Computed values

crystal & space group & theory & remark & result & experiment \\
\hline
Hf-Ni-Bi compound Hf₃Ni₄Bi₄ & I4̄2m & r²SCAN & - & linear pressure coefficient of Eg 15.2 meV/GPa; calculated derivative of the band gap with respect to ln V -1.64 eV; calculated volume deformation potential of the minimum direct band gap -1.68 eV; bulk modulus (K) 108 GPa & - \\
NaNd(SO₄)₂ & P1̄ & r²SCAN & 4f levels left out & linear pressure coefficient of Eg 53.4 meV/GPa; calculated derivative of the band gap with respect to ln V -3.35 eV; calculated volume deformation potential of the minimum direct band gap -3.87 eV; bulk modulus (K) 62.8 GPa & - \\
Na₂ThF₆ (sodium thorium fluoride) & P321 & r²SCAN & - & linear pressure coefficient of Eg 13.9 meV/GPa; calculated derivative of the band gap with respect to ln V -0.78 eV; calculated volume deformation potential of the minimum direct band gap -0.68 eV; bulk modulus (K) 55.9 GPa & - \\
ZrSeS & P3m1 & r2SCAN+rVV10 & - & linear pressure coefficient of Eg -75.4 meV/GPa; calculated derivative of the band gap with respect to ln V 2.19 eV; bulk modulus (K) 29.0 GPa & - \\
Bi₂CoTiO₆ (bismuth cobalt titanium oxide) & Pm & r2SCAN+U & - & linear pressure coefficient of Eg -53.9 meV/GPa; calculated derivative of the band gap with respect to ln V 3.45 eV; calculated volume deformation potential of the minimum direct band gap 2.99 eV; logarithmic derivative of the magnetic moment with respect to volume 0.04; bulk modulus (K) 64.0 GPa & - \\
Yb4Mg3H14 & P-62m & r²SCAN & - & linear pressure coefficient of Eg -16.9 meV/GPa; calculated derivative of the band gap with respect to ln V 0.97 eV; calculated volume deformation potential of the minimum direct band gap 0.95 eV; bulk modulus (K) 57.2 GPa & - \\
K₃(CO₃)F & R3̄c & r²SCAN & - & linear pressure coefficient of Eg 148 meV/GPa; calculated derivative of the band gap with respect to ln V -5.10 eV; calculated volume deformation potential of the minimum direct band gap -5.10 eV; bulk modulus (K) 34.4 GPa & - \\
K₃PtHS₂O₆Cl₂ & Cmc2₁ & r²SCAN & - & linear pressure coefficient of Eg -19.7 meV/GPa; calculated derivative of the band gap with respect to ln V 0.38 eV; calculated volume deformation potential of the minimum direct band gap 0.34 eV; bulk modulus (K) 19.2 GPa & - \\
Mg₂Te₃O₈ & C2/c & r²SCAN & - & linear pressure coefficient of Eg -66.3 meV/GPa; calculated derivative of the band gap with respect to ln V 3.33 eV; bulk modulus (K) 50.3 GPa & - \\
In₇GeIrO₈ & F4̄3m & r²SCAN & - & linear pressure coefficient of Eg 20.3 meV/GPa; calculated derivative of the band gap with respect to ln V -2.72 eV; calculated volume deformation potential of the minimum direct band gap -2.60 eV; bulk modulus (K) 134 GPa & - \\
Ba₉As₄S₁₅ & R3m & r2SCAN+rVV10 & - & linear pressure coefficient of Eg -14.8 meV/GPa; calculated derivative of the band gap with respect to ln V 0.53 eV; calculated volume deformation potential of the minimum direct band gap 0.45 eV; bulk modulus (K) 35.9 GPa & - \\
Ba₆Mg₇F₂₆ (barium magnesium fluoride) & Immm & r²SCAN & - & linear pressure coefficient of Eg 82.4 meV/GPa; calculated derivative of the band gap with respect to ln V -5.93 eV; calculated volume deformation potential of the minimum direct band gap -5.82 eV; bulk modulus (K) 72.0 GPa & - \\
Sr₂InVO₆ (strontium indium vanadium oxide) & Fm3̄m & r²SCAN & - & linear pressure coefficient of Eg 15.3 meV/GPa; calculated derivative of the band gap with respect to ln V -2.56 eV; calculated volume deformation potential of the minimum direct band gap -2.70 eV; bulk modulus (K) 168 GPa & - \\
C₈H₁₂N₂NiO₄S₂ & P2₁ & r2SCAN+rVV10 & - & linear pressure coefficient of Eg -61.4 meV/GPa; calculated derivative of the band gap with respect to ln V 0.95 eV; calculated volume deformation potential of the minimum direct band gap 0.09 eV; logarithmic derivative of the magnetic moment with respect to volume 0.01; bulk modulus (K) 15.4 GPa & - \\
Y4Te3Se4 & C2/m & r2SCAN+rVV10 & - & linear pressure coefficient of Eg -64.4 meV/GPa; calculated derivative of the band gap with respect to ln V 3.27 eV; calculated volume deformation potential of the minimum direct band gap 3.48 eV; bulk modulus (K) 50.8 GPa & - \\
Gd₂Si₂O₇ & P2₁/c & r²SCAN & - & linear pressure coefficient of Eg 29.2 meV/GPa; calculated derivative of the band gap with respect to ln V -3.20 eV; calculated volume deformation potential of the minimum direct band gap -3.20 eV; logarithmic derivative of the magnetic moment with respect to volume 0.01; bulk modulus (K) 109 GPa & - \\
In2Sn2O7 & Fd-3m & r²SCAN & - & linear pressure coefficient of Eg 36.7 meV/GPa; calculated derivative of the band gap with respect to ln V -6.88 eV; calculated volume deformation potential of the minimum direct band gap -6.88 eV; bulk modulus (K) 187 GPa & - \\
orthorhombic EuF₃ & - & r²SCAN & - & linear pressure coefficient of Eg -2.4 meV/GPa; calculated derivative of the band gap with respect to ln V 0.29 eV; calculated volume deformation potential of the minimum direct band gap 0.02 eV; logarithmic derivative of the magnetic moment with respect to volume 0.04; bulk modulus (K) 119 GPa & - \\
BI₃ & P6₃/m & r2SCAN+rVV10 & - & linear pressure coefficient of Eg -203 meV/GPa; calculated derivative of the band gap with respect to ln V 1.60 eV; calculated volume deformation potential of the minimum direct band gap 2.46 eV; bulk modulus (K) 7.9 GPa & - \\
Pr(HCO₂)₃ & R3m & r²SCAN & 4f levels left out & linear pressure coefficient of Eg -13.9 meV/GPa; calculated derivative of the band gap with respect to ln V 1.12 eV; calculated volume deformation potential of the minimum direct band gap 0.97 eV; bulk modulus (K) 80.6 GPa & - \\
LaCrO₄ (lanthanum chromium oxide) & I4₁/amd & r2SCAN+U & - & linear pressure coefficient of Eg 0.9 meV/GPa; calculated derivative of the band gap with respect to ln V -0.09 eV; calculated volume deformation potential of the minimum direct band gap -0.09 eV; logarithmic derivative of the magnetic moment with respect to volume 0.17; bulk modulus (K) 109 GPa & - \\
Sr₁₁Re₄O₂₄ (strontium rhenium oxide) & I4₁/a & r²SCAN & - & linear pressure coefficient of Eg 7.4 meV/GPa; calculated derivative of the band gap with respect to ln V -0.71 eV; calculated volume deformation potential of the minimum direct band gap -0.87 eV; logarithmic derivative of the magnetic moment with respect to volume 0.77; bulk modulus (K) 97.0 GPa & - \\
Na2MgB4N4H20 & I41/a & r²SCAN & - & linear pressure coefficient of Eg 128 meV/GPa; calculated derivative of the band gap with respect to ln V -2.18 eV; calculated volume deformation potential of the minimum direct band gap -1.79 eV; bulk modulus (K) 17.0 GPa & - \\
C₈H₁₆CuN₈Ni & P1̄ & r2SCAN+rVV10 & - & linear pressure coefficient of Eg -13.2 meV/GPa; calculated derivative of the band gap with respect to ln V 0.18 eV; calculated volume deformation potential of the minimum direct band gap 0.83 eV; bulk modulus (K) 13.9 GPa & - \\
Mg₃Fe₂O₅ (magnesium iron oxide) & P1̄ & r2SCAN+U & - & linear pressure coefficient of Eg 29.7 meV/GPa; calculated derivative of the band gap with respect to ln V -5.05 eV; calculated volume deformation potential of the minimum direct band gap -5.11 eV; logarithmic derivative of the magnetic moment with respect to volume 0.05; bulk modulus (K) 170 GPa & Mg0.6Fe0.4O (alloy, magnesiowüstite, Fm-3m): bulk modulus 157 GPa (isothermal, powder XRD compression) \\
rhombohedral YOCl & - & r2SCAN+rVV10 & - & linear pressure coefficient of Eg -29.1 meV/GPa; calculated derivative of the band gap with respect to ln V 0.98 eV; calculated volume deformation potential of the minimum direct band gap -0.68 eV; bulk modulus (K) 33.8 GPa & - \\
KLiS & P4/nmm & r²SCAN & - & linear pressure coefficient of Eg 163 meV/GPa; calculated derivative of the band gap with respect to ln V -5.00 eV; calculated volume deformation potential of the minimum direct band gap -5.24 eV; bulk modulus (K) 30.6 GPa & - \\
MgGe₂Te₃ & Immm & r2SCAN+rVV10 & - & linear pressure coefficient of Eg -46.6 meV/GPa; calculated derivative of the band gap with respect to ln V 2.51 eV; calculated volume deformation potential of the minimum direct band gap 2.37 eV; bulk modulus (K) 53.9 GPa & - \\
Cs₃Mo₂O₆F₃ & P6₃/mmc & r²SCAN & - & linear pressure coefficient of Eg -7.1 meV/GPa; calculated derivative of the band gap with respect to ln V 0.17 eV; calculated volume deformation potential of the minimum direct band gap 0.23 eV; bulk modulus (K) 24.4 GPa & - \\